Calculated properties

Calculations on germanium-III with GGA-PBEsol yield a calculated band-gap energy of 0.47 eV. With GW (G₀W₀@PBEsol), we obtain for ordered Mg0.5Zn0.5O [R-3m] a calculated band-gap energy of 4.56 eV. In the lab, Mg0.5Zn0.5O (alloy) shows a band gap of 4.5 eV (film). Calculations on Ti3C2Si [P63/mmc] (-1.6% biaxial strain in the (0001) plane) with GGA-PBE yield a calculated band-gap energy of 0.00 eV. When unstrained Ti3C2Si (P63/mmc) is measured, the band gap is 0 eV (a metal, no gap). Calculations on ordered Si0.5Ge0.5 [P-6m2] with GW (G₀W₀@LDA) yield a calculated band-gap energy of 0.70 eV. As measured, Si0.5Ge0.5 (alloy, amorphous) has an optical gap of 1.43 eV (film, hydrogenated a-Si,Ge:H, about 50 at.% Ge, magnetron sputtered, Tauc plot). With GGA-PBEsol, we obtain for HgTe [Fm-3m] (on the lattice of SrTe) a calculated band-gap energy of 0.00 eV. Measurements on unstrained HgTe (zincblende, F-43m) find a band gap of 0.0 eV (298 K, zero-gap, direct). Calculations on Na2TaNbO6 [R-3] (-3% uniaxial strain along [0001]) with GGA-PBE yield a calculated band-gap energy of 2.30 eV. Calculations on TaO2F [P42/mmc] (-0.8% biaxial strain in the (100) plane) with GGA-PBE yield a calculated band-gap energy of 2.20 eV. In experiments on unstrained TaO2F (Pm-3m), the optical gap is 4.1 eV (powder, diffuse reflectance). Calculations on ScInGa2O6 [P-3m1] with vdW-DF yield a calculated band-gap energy of 1.70 eV.